Relaxed structures from a DFT study of an O vacancy near the interface of Al2O3 on Ga-terminated GaSb(001)

They can include metastable forms and reference structures, such as a clean host or a free molecule. Learned potentials proposed many of the starting structures, and made any amorphous part.

A reaction's end (Al62Ga48H3O103Sb40, charge +1), relaxed in HSE06:
256
Lattice="12.2634 0 0 0 12.2634 0 -0.6517 0.1208 28.6474" pbc="T T T"
Ga 0.962 2.995 0.045
O 9.089 8.46 0.014
Ga 2.52 12.244 0
Ga 2.76 6.542 0.334
Ga 5.94 2.758 0.357
Ga 0.236 8.5 0.366
Ga 7.265 9.117 0.384
Ga 8.484 6.587 0.493
H 7.168 7.523 1.086
Sb 10.747 1.842 1.405
Sb 4.576 7.946 1.668
Sb 4.235 1.349 1.756
Sb 7.442 4.457 1.812
Sb 1.368 10.55 1.758
Sb 7.976 11.11 1.794
Sb 1.641 4.693 1.903
Sb 10.665 7.362 1.924
Ga 11.96 12.201 3.057
Ga 9.18 3.046 3.238
Ga 5.813 6.133 3.204
Ga 6.004 12.135 3.213
Ga 3 9.163 3.347
Ga 9.154 9.194 3.28
Ga 3.029 3.009 3.417
Ga 12.177 5.964 3.492
Sb 1.306 1.446 4.726
Sb 7.563 1.483 4.716
Sb 7.527 7.597 4.731
Sb 10.639 10.717 4.835
Sb 4.521 4.581 4.902
Sb 1.479 7.613 4.862
Sb 4.502 10.695 4.872
Sb 10.602 4.479 4.952
Ga 6.106 3.016 6.306
Ga 9.049 6.127 6.342
Ga -0.053 9.189 6.316
Ga 2.916 12.24 6.305
Ga 9.06 12.241 6.313
Ga -0.117 2.937 6.426
Ga 2.956 6.076 6.412
Ga 6.042 9.105 6.354
Sb 4.5 1.519 7.804
Sb 10.671 7.653 7.822
Sb 1.42 4.541 7.922
Sb 7.567 4.541 7.887
Sb 4.489 7.587 7.942
Sb 1.435 10.689 7.894
Sb 7.575 10.681 7.866
Sb 10.572 1.448 7.951
Ga 6.016 12.24 9.336
Ga 3.006 3.014 9.393
Ga 5.999 5.995 9.433
Ga -0.113 6.123 9.413
Ga 2.908 9.111 9.434
Ga 9.181 9.184 9.355
Ga -0.098 12.203 9.432
Ga 9.075 3.05 9.463
Sb 7.673 7.543 10.771
Sb 4.458 10.712 10.833
Sb 1.454 1.509 10.911
Sb 7.499 1.506 10.97
Sb 4.508 4.45 11.048
Sb 10.631 4.61 10.963
Sb 10.677 10.669 11.004
Sb 1.389 7.597 11.078
Ga 6.165 9.173 12.079
Ga -0.022 3.116 12.417
Ga 2.973 12.228 12.419
Ga 9.157 12.308 12.417
Ga 2.941 5.969 12.548
Ga 9.054 6.101 12.5
Ga 5.952 2.87 12.689
Ga -0.138 9.161 12.668
Sb 4.72 7.662 13.649
Sb 7.481 10.721 13.695
Sb 10.694 1.618 13.933
Sb 7.624 4.501 14.074
Sb 1.464 10.812 14.076
Sb 4.292 1.34 14.229
Sb 1.411 4.485 14.191
Sb 10.405 7.683 14.206
Ga 3.413 9.343 15.107
Ga 6.031 6.133 15.379
Ga 5.749 11.699 15.398
Ga 0.096 0.375 15.525
Ga 11.853 5.926 15.538
Ga 8.553 9.196 15.495
Ga 9.509 3.321 15.588
Ga 2.45 2.538 15.846
O 2.406 7.928 16.026
O 4.892 10.082 16.089
O 10.783 4.586 16.323
O 4.316 5.528 16.267
H 7.137 8.553 16.317
O 5.99 2.941 16.358
O -0.328 9.472 16.381
O 7.006 0.098 16.62
O 1.176 1.411 16.583
Al 0.889 8.37 16.845
O 9.097 10.364 16.913
O 8.767 2.354 16.985
H 3.242 3.183 17
Al 3.393 6.818 17.022
Al 7.072 1.813 17.123
Al 5.333 4.301 17.148
O 11.37 12.209 17.091
O 6.569 5.637 17.245
O 0.358 6.72 17.166
Al 10.846 10.542 17.183
Al 5.734 9.091 17.449
O 11.257 2.497 17.884
Al 11.497 4.191 17.899
O 4.25 8.18 17.853
Al 7.873 11.267 17.947
O 6.2 10.604 18.272
Al 0.098 1.041 18.378
O 1.592 8.964 18.383
Al 9.72 1.769 18.507
O 0.937 4.314 18.494
O 9.029 6.852 18.475
O 2.742 6.233 18.584
Al 7.403 6.419 18.582
O 4.567 3.869 18.695
O 8.52 0.401 18.756
O 6.402 1.852 18.764
O 6.593 8.026 18.777
O 1.126 11.775 18.847
O 4.038 0.489 18.93
Al 0.777 6.096 18.864
O 11.159 10.156 18.883
O 11.223 5.495 19.047
Al 4.748 2.121 19.214
Al 3.18 8.711 19.159
Al 0.622 10.184 19.214
O 1.501 1.797 19.412
Al 5.129 11.345 19.521
Al 3.661 5.071 19.604
O 8.361 10.123 19.607
Al 2.443 0.297 19.728
O 8.784 2.753 19.677
Al 10.138 6.641 19.738
O 3.585 10.355 19.69
O 10.98 1.098 19.771
Al 1.141 3.387 19.99
Al 7.6 1.329 20.118
O 7.335 5.424 20.091
Al 7.053 9.041 20.14
Al 9.988 9.918 20.132
O 0.772 7.003 20.336
O 10.133 8.247 20.558
O 6.076 0.211 20.695
O 2.582 4.202 20.673
O 4.726 5.982 20.686
O 5.806 10.076 20.761
O 4.157 2.2 20.876
O 3.242 8.272 20.934
O 0.835 9.749 20.863
Al 8.022 3.9 20.956
O -0.096 3.575 21.204
Al 10.3 1.828 21.286
O 6.863 2.609 21.271
O 2.621 11.822 21.405
O 8.842 0.718 21.455
Al 6.437 6.15 21.542
O 10.343 6.075 21.526
O 7.146 7.902 21.617
Al 3.291 10.125 21.589
Al 1.305 7.98 21.676
O 10.51 10.612 21.723
O 9.541 3.462 21.848
Al 3.821 6.88 21.922
Al 5.501 1.83 21.967
Al 10.907 4.506 21.994
Al 3.035 3.133 22.085
Al 6.17 11.285 22.078
O 1.752 1.882 22.234
Al 10.491 7.698 22.181
Al -0.065 10.191 22.312
O 7.311 4.906 22.461
Al 9.206 11.628 22.465
O 7.779 10.531 22.556
O 11.361 1.605 22.736
O 2.281 6.656 22.719
O -0.248 8.392 22.678
O 4.619 10.628 22.832
Al 1.962 0.298 22.856
O 2.128 9.36 22.852
O 5.181 6.568 23.006
O 6.128 0.615 23.134
Al 0.434 2.877 23.09
Al 7.676 8.814 23.113
O 4.489 2.837 23.177
O 1.955 3.977 23.298
O 0.496 11.59 23.296
O 9.269 8.008 23.433
O 11.598 4.313 23.574
Al 7.8 4.421 24.047
O 9.873 12.136 23.972
O 3.278 0.474 24.083
Al 2.065 5.518 24.128
Al 11.591 0.488 24.181
Al 4.233 11.263 24.421
Al 6.932 1.277 24.591
Al 3.992 2.036 24.65
O 8.044 2.722 24.598
O 9.168 5.348 24.594
Al 5.082 5.898 24.629
Al 1.93 9.115 24.565
O 6.899 9.026 24.662
O 0.515 1.812 24.77
Al 9.482 7.019 24.943
O 6.447 4.91 25.143
O 3.57 5.146 25.07
Al 11.325 4.982 25.187
O 2.989 10.329 25.199
O 7.629 12.097 25.198
O 0.794 5.603 25.33
O 2.308 7.57 25.319
O 0.383 9.123 25.426
O 5.447 1.615 25.547
O 11.066 6.791 25.573
Al 9.405 12.005 25.733
O 5.141 7.23 25.769
Al 7.009 10.468 25.811
O 5.357 11.298 25.789
O 11.286 11.82 25.822
O 2.999 2.651 25.91
Al 9.164 2.949 26.111
Al 0.504 7.294 26.057
O 10.711 3.702 26.195
O 8.609 7.838 26.157
Al 1.294 2.326 26.284
Al 6.77 7.799 26.31
Al -0.146 10.447 26.514
O 8.754 10.517 26.468
Al 3.58 7.483 26.586
O 9.188 1.268 26.699
Al 3.18 4.363 26.75
Al 5.172 0.463 26.926
Al 6.559 4.645 26.962
Al 3.014 10.485 26.976
O 6.431 9.311 27.158
O 7.881 3.479 27.253
O 1.416 3.843 27.268
Al 9.286 9.081 27.261
O 1.336 10.957 27.308
O 4.929 3.989 27.444
O 6.975 6.312 27.438
O 3.106 6.033 27.508
O 3.468 8.93 27.485
O 10.997 9.457 27.518
O 3.63 12.08 27.544
O 0.861 1.468 27.813
O 0.675 7.459 27.892
O 6.236 1.28 28.11
Ga 8.107 1.669 28.258

A reaction's end (Al62Ga48H3O103Sb40, charge +1), relaxed in HSE06:
256
Lattice="12.2634 0 0 0 12.2634 0 -0.6517 0.1208 28.6474" pbc="T T T"
Ga 0.94 2.99 0.033
O 9.077 8.46 0.028
Ga 2.762 6.535 0.339
Ga 5.929 2.746 0.372
Ga 0.239 8.495 0.365
Ga 7.244 9.107 0.409
Ga 8.488 6.584 0.521
H 7.179 7.516 1.127
Sb 10.743 1.849 1.413
Sb 4.573 7.951 1.665
Sb 4.214 1.351 1.758
Sb 7.429 4.455 1.821
Sb 1.352 10.557 1.754
Sb 7.96 11.121 1.786
Sb 1.621 4.694 1.891
Sb 10.664 7.377 1.933
Ga 11.95 12.216 3.061
Ga 9.172 3.057 3.243
Ga 5.809 6.147 3.207
Ga 5.993 12.154 3.211
Ga 2.995 9.181 3.337
Ga 9.147 9.215 3.28
Ga 3.012 3.022 3.413
Ga 12.174 5.974 3.492
Sb 1.286 1.47 4.726
Sb 7.543 1.508 4.713
Sb 7.51 7.626 4.731
Sb 10.619 10.744 4.835
Sb 10.585 4.505 4.949
Sb 4.497 4.605 4.895
Sb 1.466 7.639 4.851
Sb 4.483 10.723 4.863
Ga 6.086 3.049 6.298
Ga 9.032 6.154 6.339
Ga -0.071 9.213 6.307
Ga 2.897 12.266 6.301
Ga 9.034 12.269 6.31
Ga -0.139 2.964 6.426
Ga 2.938 6.108 6.405
Ga 6.017 9.141 6.35
Sb 4.474 1.558 7.792
Sb 10.644 7.689 7.815
Sb 10.537 1.483 7.942
Sb 1.394 4.582 7.91
Sb 7.541 4.576 7.88
Sb 4.46 7.63 7.933
Sb 1.407 10.721 7.882
Sb 7.541 10.724 7.864
Ga 9.142 9.22 9.341
Ga 5.987 12.296 9.339
Ga 2.981 3.059 9.377
Ga 5.982 6.052 9.416
Ga -0.14 6.16 9.407
Ga 2.872 9.149 9.431
Ga -0.137 12.232 9.413
Ga 9.042 3.082 9.464
Sb 7.639 7.595 10.771
Sb 4.42 10.762 10.813
Sb 1.403 1.563 10.873
Sb 7.465 1.562 10.992
Sb 4.479 4.52 11.015
Sb 10.593 4.654 10.95
Sb 10.627 10.71 10.981
Sb 1.339 7.645 11.077
Ga 6.124 9.236 12.072
Ga 9.109 0.063 12.424
Ga -0.067 3.156 12.401
Ga 2.915 12.285 12.371
Ga 2.908 6.019 12.529
Ga 9.056 6.173 12.497
Ga 5.935 3.002 12.681
Ga -0.239 9.183 12.662
Sb 4.702 7.683 13.627
Sb 7.509 10.687 13.72
Sb 10.655 1.655 13.924
Sb 1.367 10.872 14.006
Sb 4.231 1.463 14.134
Sb 7.616 4.625 14.104
Sb 1.364 4.54 14.16
Sb 10.3 7.76 14.256
Ga 3.319 9.411 14.954
Ga 5.73 11.862 15.203
Ga 0.052 0.411 15.523
Ga 11.811 5.987 15.51
Ga 6.173 6.375 15.493
Ga 9.495 3.375 15.577
Ga 8.202 9.015 15.67
Ga 2.403 2.591 15.807
O 4.739 10.305 15.92
O 2.449 8.011 16.032
O 5.964 2.966 16.315
O 10.813 4.598 16.317
O 4.39 5.641 16.256
O -0.321 9.49 16.402
O 6.964 0.194 16.526
O 1.165 1.433 16.568
Al 0.912 8.398 16.839
H 3.233 3.266 16.921
O 9.046 10.355 16.925
O 8.768 2.403 16.995
Al 3.477 6.92 16.999
Al 7.061 1.887 17.099
Al 5.301 4.328 17.087
O 0.394 6.74 17.146
Al 5.649 9.314 17.084
O 11.342 12.214 17.092
Al 10.805 10.537 17.177
O 6.604 5.561 17.325
O 4.399 8.268 17.834
Al 7.816 11.376 17.751
O 11.281 2.508 17.909
Al 11.573 4.19 17.864
O 6.216 10.599 18.189
Al 0.102 1.031 18.385
H 7.728 8.22 18.44
O 1.633 8.964 18.382
Al 9.732 1.76 18.493
O 1.028 4.328 18.458
O 9.094 6.718 18.509
O 2.829 6.336 18.579
O 8.511 0.377 18.711
O 4.554 3.873 18.653
Al 7.508 6.16 18.659
O 6.415 1.868 18.752
Al 0.836 6.114 18.829
O 1.134 11.77 18.836
O 4.059 0.488 18.919
O 6.906 7.934 18.89
O 11.16 10.147 18.88
O 11.313 5.47 19.04
Al 3.236 8.707 19.138
Al 4.756 2.128 19.194
Al 0.63 10.173 19.198
O 1.519 1.793 19.41
Al 5.149 11.32 19.485
Al 3.695 5.093 19.58
Al 2.46 0.281 19.712
O 8.809 2.7 19.709
O 3.593 10.363 19.673
O 10.986 1.06 19.753
Al 10.245 6.599 19.763
O 8.383 10.043 19.761
Al 1.18 3.399 19.969
Al 7.608 1.28 20.103
O 7.365 5.318 20.184
Al 10.029 9.883 20.161
O 0.809 6.989 20.319
Al 7.101 9.022 20.324
O 10.213 8.2 20.56
O 6.101 0.162 20.668
O 2.623 4.218 20.659
O 4.777 5.989 20.674
O 5.784 10.034 20.746
O 0.841 9.729 20.849
O 4.186 2.206 20.865
O 3.286 8.27 20.926
Al 8.055 3.818 21.025
O -0.048 3.573 21.199
Al 10.309 1.774 21.272
O 6.889 2.543 21.291
O 8.857 0.656 21.436
O 2.634 11.812 21.397
O 10.383 6.035 21.545
Al 6.447 6.077 21.617
Al 3.307 10.117 21.575
O 7.14 7.844 21.72
Al 1.328 7.964 21.662
O 10.538 10.564 21.76
O 9.583 3.409 21.872
Al 3.846 6.866 21.916
Al 5.502 1.812 21.975
Al 10.942 4.463 22.006
Al 3.055 3.135 22.076
Al 6.171 11.263 22.073
O 1.786 1.872 22.234
Al 10.523 7.665 22.201
Al -0.024 10.16 22.324
O 7.322 4.832 22.524
Al 9.213 11.579 22.465
O 7.771 10.485 22.572
O 11.393 1.568 22.709
O 2.305 6.648 22.709
O -0.212 8.355 22.686
O 2.132 9.354 22.84
O 4.629 10.607 22.83
Al 1.976 0.284 22.851
O 5.179 6.495 23.022
O 6.131 0.585 23.129
Al 0.462 2.851 23.085
O 4.5 2.821 23.178
Al 7.702 8.784 23.184
O 1.974 3.974 23.287
O 0.517 11.569 23.3
O 9.3 7.978 23.46
O 11.614 4.269 23.59
O 9.868 12.128 23.967
O 3.291 0.456 24.079
Al 7.813 4.385 24.113
Al 2.081 5.512 24.126
Al 11.597 0.464 24.169
Al 4.241 11.246 24.421
Al 6.935 1.249 24.595
Al 3.992 2.021 24.65
O 8.059 2.685 24.63
O 9.188 5.317 24.628
Al 1.937 9.095 24.557
Al 5.089 5.861 24.66
O 6.9 9.003 24.703
O 0.525 1.79 24.761
Al 9.497 6.988 24.978
O 3.573 5.119 25.082
O 6.457 4.886 25.186
Al 11.339 4.947 25.202
O 2.994 10.311 25.191
O 7.629 12.07 25.201
O 0.804 5.588 25.321
O 2.32 7.548 25.308
O 0.391 9.1 25.42
O 5.449 1.597 25.543
O 11.078 6.758 25.604
Al 9.407 11.983 25.735
O 5.146 7.208 25.78
Al 7.004 10.453 25.841
O 5.354 11.284 25.799
O 11.287 11.796 25.808
O 3 2.629 25.914
Al 0.514 7.274 26.06
Al 9.178 2.912 26.151
O 10.73 3.665 26.217
O 8.613 7.814 26.177
Al 1.292 2.309 26.281
Al 6.77 7.781 26.34
Al -0.144 10.425 26.505
O 8.754 10.498 26.477
Al 3.582 7.468 26.588
O 9.19 1.229 26.727
Al 3.177 4.345 26.76
Al 5.163 0.455 26.93
Al 6.566 4.627 27.005
Al 3.011 10.475 26.971
O 6.42 9.296 27.181
O 7.891 3.459 27.279
O 1.414 3.829 27.262
Al 9.285 9.066 27.277
O 1.333 10.942 27.299
O 4.925 3.975 27.458
O 3.103 6.02 27.51
O 6.973 6.301 27.467
O 3.463 8.919 27.478
O 10.999 9.441 27.512
O 3.62 12.072 27.541
O 0.846 1.457 27.806
O 0.683 7.454 27.892
O 6.225 1.27 28.115
Ga 8.099 1.626 28.287
Ga 1.856 12.357 28.641
